Simulation summary

Compound, Symmetry, Method, Result
triclinic AuBr6Cs, "P-1, #2", r2SCAN+rVV10, field gradient Vzz (Cs) -4.80 ×10²¹ V/m²; field gradient's asymmetry (Cs) 0.28; quadrupole coupling size (Cs) 0.398 MHz; highest NQR line (Cs) 0.085 MHz
tetragonal AsCu3Te4, "I-42m, #121", r2SCAN+rVV10, elastic constant (C11) 80.7 GPa; elastic constant (C12) 51.1 GPa; elastic constant (C13) 49.8 GPa; elastic constant (C33) 77.7 GPa; elastic constant (C44) 29.9 GPa; elastic constant (C66) 27.4 GPa
Rb2LiTaSe4, Fddd, r2SCAN+rVV10, volume 31.7 Å³ per atom
hexagonal Al3Hf2Zn, "P6_3/mmc, #194", r2SCAN, reflectance (450 nm) 53 %; reflectance (550 nm) 53 %; reflectance (633 nm) 55 %; reflectance (650 nm) 56 %